(10$\bar{1}$0)-oriented Pd$_{3}$CuSn$_{4}$ surface [P$\bar{3}$m1], film thickness 7.1 Å; DFT-PBE; surface energy γ: 0.84 J/m²
(100)-oriented monoclinic GaAlO$_{3}$ surface [C2/m], film thickness 5.8 Å; HSE06@PBE; E$_{vac}$ − E$_{VBM}$: 8.18 eV
alpha-PtO2 [P-3m1], sheet, 1 layer; r2SCAN+D3(BJ); energy of cleavage: 0.46 J/m²
Cs$_{2}$HgGeCl$_{6}$ [Amm2], neutral missing cesium atom (VCs), vs. pure elements, 30 atoms/cell; PBE+D3(BJ) (remark: doubtful: it includes the strain energy of another functional's geometry); defect formation energy: 4.53 eV
HfZrSe2Te2 [P2/m], neutral Zr vacancy, 24-atom cell, from the pure elements; PBE+D3(BJ); defect formation energy: 4.99 eV
MoSTe [P$\bar{3}$m1]; DFT (LDA); volume: 20.4 A^3/atom
Zr2TaC [P63/mmc], neutral C vacancy, 32-atom cell, from the pure elements; DFT-PBEsol; defect formation energy: 2.02 eV
Mn$_{2}$Ru$_{3}$ [Immm]; DFT-PBE (remark: not the ground state); volume: 13.0 A^3/atom
VWN$_{2}$ [P$\bar{6}$m2]; MACE-MPA-0 (machine-learned potential); formation energy per atom: -0.63 eV per atom
Ta$_{3}$Nb$_{3}$C$_{4}$N$_{2}$ [C2]; BLYP (remark: doubtful: it includes the strain energy of another functional's geometry); formation energy per atom: -0.62 eV per atom
TiPtS$_{4}$ [P$\bar{3}$m1], gallium incorporated on the titanium sublattice (GaTi), substituted fraction x = 1/4; PBE+D3(BJ); D(E) averaged from about 0.4 eV below to about 0.4 eV above E$_{F}$: 0.182 states/eV per atom
(11$\bar{2}$0)-oriented TaVN$_{2}$ surface [P$\bar{6}$m2], film thickness 7.2 Å; DFT-PBE; average distance from each atom to its closest neighbor: 2.038 Å; slab thickness between the outermost nuclei: 5.718 Å; shortest nearest-neighbor distance: 1.922 Å
AgLiS [Cmcm], (100) surface, 6.8 Å film; PBE+D3(BJ); electron affinity: 2.83 eV
SnSb$_{2}$Te$_{4}$ [R$\bar{3}$m], sheet, 2 layers thick; HSEsol; electron affinity: 4.44 eV
(11$\bar{2}$0)-oriented YAlN$_{2}$ surface [P3m1], film thickness 6.9 Å; PBE0@PBE; electron affinity: 1.51 eV
BaSrIn$_{4}$As$_{4}$ [P$\bar{3}$m1], neutral missing arsenic atom (VAs) (site 2 of 2), supercell of 30 atoms; DFT-PBE; mean outward NN displacement Δr around the defect: -0.314 Å; max. displacement of host atoms: 0.315 Å
HfTiO$_{4}$ (hafnium titanate) [P2$_{1}$/m], (010) surface plane, film thickness 3.6 Å; DFT-PBEsol (remark: doubtful: it includes the strain energy of another functional's geometry); surface energy γ: 0.58 J/m²
SrMgF$_{4}$ (strontium magnesium fluoride) [Cmc2$_{1}$], (010) surface plane, film thickness 14.7 Å; DFT-PBE; average distance from each atom to its closest neighbor: 2.071 Å; slab thickness between the outermost nuclei: 13.22 Å; shortest nearest-neighbor distance: 1.953 Å
SnGeSeTe [Pm], sheet, 2 layers thick; r2SCAN+rVV10 (remark: doubtful); electron affinity: 4.63 eV
PtBi$_{2}$ (platinum dibismuthide) [I4/mmm], (100) surface plane, film thickness 6.8 Å; DFT-PBE; work function: 4.26 eV
Al2MnCu [P4/mmm], (110) surface, 7.9 Å film; DFT-PBEsol; work function: 4.66 eV
Al2PAs [R3m], (11-20) surface, 5.9 Å film; HSE06@PBE; calculated band gap: 0.96 eV
Fe (iron) [Fm$\bar{3}$m]; DFT (LDA) (remark: doubtful); D(E) averaged from about 0.4 eV below to about 0.4 eV above E$_{F}$: 1.605 states/eV per atom
zincblende SiGe; DFT-r2SCAN; volume: 21.3 A^3/atom
WMoGe$_{2}$Si$_{2}$ [C2/m]; DFT-r2SCAN; D(E) averaged from about 0.4 eV below to about 0.4 eV above E$_{F}$: 0.143 states/eV per atom
WSiC$_{2}$ [R3m], boron incorporated on the silicon sublattice (BSi), substituted fraction x = 1/7; DFT-PBE (remark: doubtful: it includes the strain energy of another functional's geometry); substitutional energy: 1.23 eV
4H-SiC [P63mc], Al substituting for Si (site 1 of 2), 1 in 16; DFT-PBEsol; length of lattice vector a: 3.086 Å; c: 10.14 Å; doped-site bond distance d$_{avg}$, averaged over the 4 nearest neighbours: 1.976 Å; relative change in volume per atom: 0.992 %
In3GaSe4 [Pm]; r2SCAN+D3(BJ); reciprocal of the direction-averaged inverse hole effective mass: 0.202 m_0
Fe2CoPd [P4/mmm], (110) surface, 5.8 Å film; DFT-PBE; average distance from each atom to its closest neighbor: 2.464 Å; slab thickness between the outermost nuclei: 3.950 Å; shortest nearest-neighbor distance: 2.372 Å
(0001)-oriented A-type lutetium oxide surface [P$\bar{3}$m1], film thickness 17.2 Å; rSCAN (remark: doubtful: it includes the strain energy of another functional's geometry); surface energy γ: 0.91 J/m²
rock-salt YP [Fm-3m]; PET-OMat-S (machine-learned potential); isotropic shear modulus μ (Hill approximation): 55.78 GPa; modulus of elasticity (Hill average): 136.3 GPa; elastic constant C$_{11}$: 191.1 GPa; elastic constant C$_{12}$: 26.94 GPa; elastic constant C$_{44}$: 42.88 GPa; Poisson's ratio ν$_{H}$ in the Hill approximation: 0.222
LaAlRu [Imma]; PET-OMat-S (machine-learned potential); volume: 20.2 A^3/atom